DFT results

Ge7Si3 (R3m) was studied in PBE, where its lattice parameter a equals 4.013 Å and its c lattice constant equals 49.08 Å.